Calculated properties

* 2H-AlN, Os(Al), charge -1, spin 1, about C3v symmetry, nucleus: Al with 4 N at 1.88 to 1.90 Å, 5.42 Å from the atom with the most spin, mean of 3 alike: HSE06 quadrupole coupling eQVzz/h of ²⁷Al 2.13 MHz, field-gradient asymmetry η 0.29, net spin on the atom (in its Voronoi cell) 0.002 electrons
* alpha-Al2O3 (R-3c), Ru(Al), charge 0, spin 1/2, about C3 symmetry, nucleus: Al with 6 O at 1.84 to 2.02 Å, 2.67 Å from the atom with the most spin: r2SCAN on HSE06 geometries quadrupole coupling eQVzz/h of ²⁷Al 3.96 MHz, net spin on the atom (in its Voronoi cell) 0.002 electrons